First-principles data

Compound; Case; Functional; Result
Si(111) with a monolayer of H (one on each outermost Si atom); etch step (*Si)3Si• + SF4(g) → (*Si)3SiF + SF3(g) (the dangling bond taking F from SF4), 1.15 nm² cell; r2SCAN+rVV10; "out-of-plane dipole change per cell at the transition state (relative to the surface before reaction, positive outwards) -0.36 e Å; Hirshfeld charge of the reacting Si in the TS 0.09 e; Hirshfeld charge of the reacting S in the TS 0.42 e; Hirshfeld charge of the reacting F in the TS -0.16 e"
(101)-oriented α-cristobalite SiO₂ with 4.9 single surface silanol groups per square nanometer; "etch step (*O)Si(OH)3 + H2O(g) + NH3(g) → *OH + NH3(g) + Si(OH)4(g) (H2O breaking the last Si-O back bond, with NH3 as the proton's relay; once the site has reacted with 2 H2O), 1.63 nm² cell"; r2SCAN+rVV10; Δμ per cell along the outward normal (final minus initial surface, any gaseous product removed) 0.11 e Å